{"formula": "Ba2Al2O5", "sg": "P4/mmm", "xc": "r2SCAN", "shear modulus (Hill average) [GPa]": 79.74, "Young's modulus (Hill average) [GPa]": 201.3, "elastic constant C11 [GPa]": 209.1, "elastic constant C12 [GPa]": 154.0, "elastic constant C13 [GPa]": 70.67}
{"formula": "Co₃PtGe₄", "sg": "C2/m", "case": "on the lattice of Co3NiGe4", "xc": "SevenNet-0 (machine-learned potential)", "shear modulus (Hill average) [GPa]": 40.79, "Young's modulus (Hill average) [GPa]": 114.1, "Poisson's ratio (Hill average)": 0.398, "longitudinal speed of sound in a polycrystal [km/s]": 4.855, "transverse speed of sound in a polycrystal [km/s]": 1.997, "elastic Debye temperature [K]": 283.0}
{"formula": "FeRhO4", "sg": "Imm2", "xc": "MACE-MPA-0 (machine-learned potential)", "shear modulus (Hill average) [GPa]": 58.64, "Young's modulus (Hill average) [GPa]": 157.6, "Poisson's ratio (Hill average)": 0.344, "longitudinal speed of sound in a polycrystal [km/s]": 6.579, "transverse speed of sound in a polycrystal [km/s]": 3.211, "elastic Debye temperature [K]": 485.3}
{"formula": "Sc₄VP₅", "sg": "Immm", "xc": "SevenNet-l3i5 (machine-learned potential)", "shear modulus (Hill average) [GPa]": 36.32, "Young's modulus (Hill average) [GPa]": 96.79, "Poisson's ratio (Hill average)": 0.332, "longitudinal speed of sound in a polycrystal [km/s]": 6.371, "transverse speed of sound in a polycrystal [km/s]": 3.192, "elastic Debye temperature [K]": 407.0}
{"formula": "Sc₆CoNi", "sg": "Pmmm", "xc": "PET-OMat-S (machine-learned potential)", "shear modulus (Hill average) [GPa]": 28.43, "Young's modulus (Hill average) [GPa]": 74.36, "Poisson's ratio (Hill average)": 0.308, "longitudinal speed of sound in a polycrystal [km/s]": 5.089, "transverse speed of sound in a polycrystal [km/s]": 2.681, "elastic Debye temperature [K]": 327.0}
{"formula": "Bi₂O₅", "sg": "C2/c", "xc": "MACE-MPA-0 (machine-learned potential)", "shear modulus (Hill average) [GPa]": 34.84, "Young's modulus (Hill average) [GPa]": 89.88, "Poisson's ratio (Hill average)": 0.290, "longitudinal speed of sound in a polycrystal [km/s]": 3.788, "transverse speed of sound in a polycrystal [km/s]": 2.061, "elastic Debye temperature [K]": 281.4}
{"formula": "Pb₂SBr₂", "sg": "R3̄m", "xc": "LDA", "shear modulus (Hill average) [GPa]": 16.86, "Young's modulus (Hill average) [GPa]": 43.81, "elastic constant C11 [GPa]": 64.32, "elastic constant C12 [GPa]": 22.69, "elastic constant C13 [GPa]": 27.39}
{"formula": "Co₂NiAgAl₄", "sg": "Pmm2", "xc": "r2SCAN", "remark": "doubtful", "shear modulus (Hill average) [GPa]": 61.90, "Young's modulus (Hill average) [GPa]": 163.8, "Poisson's ratio (Hill average)": 0.323, "longitudinal speed of sound in a polycrystal [km/s]": 6.079, "transverse speed of sound in a polycrystal [km/s]": 3.109, "elastic Debye temperature [K]": 444.2}